corundum (alumina), carbon–gallium complex (C_Al–Ga_Al), charge 0, spin 1/2, about C1 symmetry, nucleus: Al with 6 O at 1.75 to 2.17 Å, 3.15 Å from the atom with the most spin, mean of 2 alike / HSE06 (remark: this charge is never the stable one; the isotropic part lacks core polarization) / smallest-magnitude principal component of A(²⁷Al): 12.7 MHz / ²⁷Al principal hyperfine constant A_ii (middle in magnitude): 12.9 MHz / largest-magnitude principal value of the ²⁷Al hyperfine tensor: 17.0 MHz